a freestanding (011)-oriented HfO2 thin film 8 cation layers thick, cut from the ferroelectric orthorhombic Pca2_1 phase (polar c axis, 1 O replaced by N on the positive surface and as many H⁺ adsorbed on the negative surface per 37 Å² cell) was studied in r2SCAN+rVV10 (remark: not checked against measurements; sensitive to the arrangement of H), where its vacuum level difference between the polar faces (positive minus negative) equals 0.29 eV.
Within DFT-r2SCAN, an In atom (bonded to 5 O; 3.29 Å from the defect) at an O vacancy holding one H (charge -1; as H on metal; the missing O was bonded to 1 In, 1 Ga and 1 Zn; nearest metals Ga at 1.8 Å, Zn at 2.1 Å, In at 2.3 Å, Zn at 2.9 Å and Zn at 3.2 Å) in low-density a-InGaZnO4 (ρ = 5.24 g/cm³) (remark: not checked against measurements; a learned potential made the glass; it may ionize in a larger cell; metals trap two of the electrons, and in HSE06 such forms are almost never as stable as charge +1; without the cell's charged background, about 0.2 eV higher per unit of positive charge; with the core hole its sign may differ) is found to have an In 1s binding energy shift without final-state effects, relative to the In average in the defect-free film of 0.09 eV and an initial-state ΔBE(In 1s) vs. the same atom without the defect of 0.12 eV.
Within PBE0-D3(BJ) on r2SCAN+rVV10 geometries, one He atom in densified a-SiO2 (remark: not checked against measurements; the glass is a bond-switching model) is found to have a median lowest-site insertion energy E_ins (5 cells, free-gas reference, negative = bound) of -0.03 eV.
Interstitial Cu at the intrinsic stacking fault on (111) in Si (Fd-3m) (charge +1, relative to its lowest site in the bulk) was studied in r2SCAN (VASP) (remark: not checked against measurements), where its site energy at 4.8 Å from the fault center with 6 Si neighbors equals 0.057 eV, its site energy at 10.7 Å from the fault center with 4 Si neighbors equals 0.001 eV and its site energy at 11.0 Å from the fault center with 6 Si neighbors equals 0.073 eV.
an isolated pair of neutral As and In atoms (lowest electronic state found, relative to the separate atoms) was studied in scalar-relativistic LDA (remark: not checked against measurements), where its V(r = 0.3 Å) equals 9782.2 eV, its V(r = 0.35 Å) equals 6583.6 eV, its V(r = 0.4 Å) equals 4650.5 eV, its V(r = 0.45 Å) equals 3294.6 eV, its V(r = 0.5 Å) equals 2349.3 eV and its V(r = 0.6 Å) equals 1294.8 eV.
The 12 non-hydroxyl O atoms (those within 4 Å of the defect) at interstitial H (charge +1; as a hydroxyl; nearest metals In at 2.5 Å, In at 2.7 Å, Zn at 2.8 Å, In at 2.9 Å and In at 3.0 Å) in amorphous In-Ga-Zn oxide (In:Ga:Zn = 5:1:3) was studied in DFT-r2SCAN (remark: not checked against measurements; a learned potential made the glass; without the cell's charged background, about 0.2 eV higher per unit of positive charge), where its average initial-state O 1s BE shift vs. the same atoms in the defect-free cell equals 0.05 eV.
SiH3SiHSiH3 on Si-terminated tetragonal WSi2(112) was studied in rev-vdW-DF2 (remark: this method missed its lab check), where its formation energy with SiH4(g) and H2(g) as reference states equals -1.13 eV.
Ru(PF2)_ads → Ru_ads + PF2_ads on ruthenium (0001) was studied in optB88-vdW//rev-vdW-DF2 (remark: the same calculation in rev-vdW-DF2 missed its lab check; the saddle has no imaginary mode on a rigid slab), where its reaction barrier measured from the adsorbed reactant equals 0.41 eV.
the aqueous Ge(SiH3)(OH)2-SiH3 + HF2⁻ reaction (Ge–Si cleavage, SiGe cluster model) (plus 3 explicit H2O, etchant conc. 1 M, proceeding associatively) was studied in r2SCAN-D4/SMD//B3LYP-D4 (remark: this method missed its lab check; ωB97M-V's barriers for Ge and SiGe are far above those from measured etch rates), where its ΔG‡(25 °C, largest rise from reactants or any earlier minimum) equals 124.5 kJ mol⁻¹ and its decadic logarithm of the Eyring–Polanyi rate per bond in s⁻¹ at 25 °C with etchant at 1 mol dm⁻³ equals -9.0.
the La + Lu system (two neutral atoms in free space) (Φ = V/V_C, with V_C the bare-nucleus Coulomb repulsion, lowest electronic state found) was studied in scalar-relativistic r2SCAN (remark: not checked against measurements), where its screening function Φ(R = 0.9 Å) equals 0.00712 and its screening function Φ(R = 1 Å) equals 0.00500.
Within B3LYP-D4/C-PCM, transition state 1 of the aqueous Si(NH2)2F-NHSiH3 + H3PO4 reaction (Si-N cleavage, silicon nitride cluster model) (4 further explicit waters, etchant at 1 mol/L, associative path; at this point: Si-O forms) is found to have a length of the Si–N bond to the leaving group of 1.685 Å, a magnitude of the unstable-mode frequency of 54 1/cm, an interatomic distance r(Si-O) for the developing bond of 2.888 Å and an angle between the forming bond and the leaving-group bond of 72 °.
Al(CH3CH(CH2)CH3) adsorbed on Al-terminated Al3Ti(110) was studied in RPBE//rev-vdW-DF2 (remark: the same calculation in rev-vdW-DF2 missed its lab check), where its E_f [reference phases: Al(s), CH4(g), H2(g)] equals 2.81 eV.
Within LAK on r2SCAN geometries, the 4H polytype of SiC (P6₃mc) in which tin occupies 1.56% of the silicon sites (7.6×10²⁰ dopants per cm³) (r2SCAN cell dimensions of the dopant-free crystal, periodic neutral dopants, h site 4-fold coordinated by C, local point group 3m, spin-orbit effects excluded) (remark: not checked against measurements; another form is close in energy, and other methods may prefer it) is found to have a v_doped/v_undoped (conduction band velocity, supercell folding corrected, at the filling level for one electron per dopant) of 1, a spectral weight of the unfolded conduction band at the level corresponding to one electron per dopant of 98 %, a projection of the conduction band onto Sn atoms at the Fermi energy for one electron per dopant atom of 1.7 % and a projection of the pristine host conduction band onto the atom the dopant replaces, at the Fermi energy assuming one electron per dopant of 1.2 %.
Within r2SCAN+rVV10, a freestanding (111)-oriented Hf0.5Zr0.5O2 thin film 8 cation layers thick, cut from the ferroelectric orthorhombic Pca2_1 phase ([001] polar axis, Hf and Zr on alternating atomic planes, H2O adsorbed on both surfaces at 4 per 45 Å² each) (remark: this method missed its lab check; includes the effect of the field from its faces' net charge) is found to have a total-energy change on adsorption per H2O added to the pristine slab (negative if stabilizing) of -1.302 eV.
the gas-phase reaction TiCl4 + NH3 → TiCl3(NH2) + HCl was studied in transition-state theory on ωB97M-V//PBE0-D3(BJ) (remark: not checked against measurements; the barrier from the reactants' complex may be much higher), where its log10 of the pseudo-first-order rate constant in s⁻¹ at 100 Pa of co-reactant and 200 °C equals -5.7, its log10 of the pseudo-first-order rate constant in s⁻¹ at 100 Pa of co-reactant and 300 °C equals -4.1 and its log10 of the pseudo-first-order rate constant in s⁻¹ at 100 Pa of co-reactant and 400 °C equals -3.0.
An O atom (of a hydroxyl; neighbours In at 2.23 Å (which has 6 O), In at 2.32 Å (6 O), In at 2.33 Å (6 O); H at 0.970 Å; 0.97 Å from the defect) at interstitial H (charge +1; as a hydroxyl; nearest metals In at 2.5 Å, In at 2.6 Å, In at 2.7 Å, In at 2.8 Å and In at 3.0 Å) in glassy In2O3 (1 eV smearing, energy calibration from the experimental ZnO peak position) was studied in r2SCAN with a full core hole (remark: not checked against measurements; a learned potential made the glass), where its O K-edge absorption cross section at the 1st of 3 peaks equals 1.46 Mb, its O K-edge XAS intensity at the top of peak 2 of 3 (as a cross section) equals 0.97 Mb and its O K-edge absorption cross section at the 3rd of 3 peaks equals 0.35 Mb.
Within ωB97M-V//ωB97X-D3(BJ), SiCl3⁺ formation from an isolated Si2Cl6 molecule (e⁻ + Si2Cl6 → SiCl3 + SiCl3⁺ + 2e⁻) (remark: not checked against measurements) is found to have a thermochemical threshold E_th(0 K) of 11.11 eV.
Within optB88-vdW//rev-vdW-DF2, the reaction Mo((CH3)3CN)2(N(CH3)2)2* → Mo((CH3)3CN)2(CH3NCH2)(N(CH3)2)* + H* on Mo(110) precovered with 24.0 B per nm² (1.75 nm² cell) (remark: this method puts whole depositions too far uphill; the search may have missed a lower arrangement of the layer) is found to have a reaction energy E_rxn, non-interacting separate adsorbates of -0.23 eV.
Within HSE06 on r2SCAN geometries, a Ga atom (neighbours O at 1.85, 1.86, 1.99, 2.02 and 2.05 Å; nearest metal Ga at 2.72 Å; 2.43 Å from the defect) at an O vacancy (charge +1; the missing O was bonded to 2 Ga and 1 Zn; nearest metals Ga at 1.9 Å, Zn at 2.3 Å, Ga at 2.4 Å, Ga at 2.9 Å and Ga at 3.3 Å) in amorphous Ga-Zn oxide (Ga:Zn = 2:1) (remark: not checked against measurements; a learned potential made the glass; this method's Ga and In couplings were 30 to 70% too small in two measured radicals; the isotropic part lacks core polarization; this form is never the stable one in HSE06) is found to have a ⁶⁹Ga isotropic hyperfine coupling constant of 38.4 MHz, a gallium-69 principal hyperfine value of least magnitude of 35.3 MHz, an intermediate-magnitude ⁶⁹Ga A-tensor principal component of 35.4 MHz and a ⁶⁹Ga hyperfine tensor eigenvalue of greatest magnitude of 44.7 MHz.
tin atom replacing oxygen in a free-standing SnO monolayer was studied in r2SCAN+rVV10 (remark: the same atoms are lower as another defect; an unsure charge correction; such values missed their lab check), where its E(2+/+) - E_VBM equals -0.04 eV, its E_CBM - E(2+/+) equals 3.46 eV and its absolute (+2/+1) transition level (vacuum level = 0) equals -5.89 eV.
InMe3 adsorbed on amorphous Al2O3 with 7.2 F per nm² (coverage 0.90 per nm², intact) was studied in r2SCAN+rVV10 (remark: one small patch, and a learned potential made the glass; the surface is metastable, as it has a lower form; at best metastable, as a reacted form is lower in r2SCAN+rVV10; a bond of the surface opens), where its adsorbate net charge from Bader analysis equals 0.07 e and its vacuum level shift upon adsorption equals -1.46 eV.
Within one-shot HSE06 on r2SCAN+rVV10 orbitals and geometries, a free-standing wurtzite (P6_3mc) AlN(10-10) slab with 6 cation layers (2 by 1 cell, each surface having taken up 1 NH3 for every 31 Å²) (remark: not checked against measurements; sensitive to the arrangement of H; the k-mesh can miss a band edge) is found to have a mean electron affinity χ of the two faces, referenced to the bulk conduction band minimum of -0.53 eV.
Within ωB97M-V//ωB97X-D3(BJ), the gas-phase dissociative ionization e⁻ + VEtCl3 → VEtCl2 + Cl⁺ + 2 e⁻ (remark: not checked against measurements) is found to have a thermochemical threshold E_th(0 K) of 16.15 eV.
The jump of one solute Al atom into a neighboring Au vacancy in Au (gold) (Fm-3m, cubic) (jump vector (0, 0.5, 0.5) in fractional coordinates, jump length 2.92 Å) was studied in PBEsol + a wind-force scattering model (remark: the same calculation in r2SCAN missed its lab check), where its wind effective charge–resistivity product K for current along the hop direction (negative if the atom is pushed with the electrons) equals -103 uOhm cm.
Within scalar-relativistic LDA, the Al + Sb system (two neutral atoms in free space) (zero of energy at infinitely separated atoms, lowest electronic state obtained) (remark: not checked against measurements; the basis may hold a barely bound electron too tightly) is found to have a V(r = 0.4 Å) of 2339.2 eV.
The reaction Ru(CO)3(tmm·H)* + H2 → RuH(CO)3(tmm·H)* + H* (with that H on an atom that held the fragment) on β-Si3N4(0001) with 6.0 OH and 6.0 NH per nm², carrying the product of O-H* + Ru(tmm)(CO)3 → O-Ru(CO)3(tmm·H)* (1.50 nm² cell, gas at 10 Pa) was studied in transition-state theory on optB88-vdW//r2SCAN+rVV10 (remark: not checked against measurements; the product can fall back, so it assumes a further step that takes 1 s; the slab has a lower form; with estimated vibrations), where its log10 of the site-normalized net reaction rate in s⁻¹ at 150 °C, with competing channels neglected equals -10.7, its log10 of the site-normalized net reaction rate in s⁻¹ at 250 °C, with competing channels neglected equals -10.3, its log10 of the site-normalized net reaction rate in s⁻¹ at 350 °C, with competing channels neglected equals -10.0 and its log10 of the site-normalized net reaction rate in s⁻¹ at 450 °C, with competing channels neglected equals -9.8.
gold cluster (n = 4) on a bare TiN(100) substrate (no reaction with the surface) was studied in DFT-PBEsol (remark: the same calculation in r2SCAN+rVV10 missed its lab check; a larger cell may hold a lower, longer shape), where its energy of the heaped or upright form less the flat-lying form equals 0.72 eV.
An oxygen–vacancy defect pair (O_C–V_Si) in beta-silicon carbide (S = 3/2 defect in 3C, Q = +1, ~C_3v) was studied in PBEsol on HSE06 geometries (remark: a state with opposed spins is lower; not HSE06's ground state), where its N↑ − N↓ summed over all C atoms equals 2.74 electrons, its N↑ − N↓ summed over all O atoms equals 0.03 electrons and its N↑ − N↓ summed over all Si atoms equals 0.23 electrons.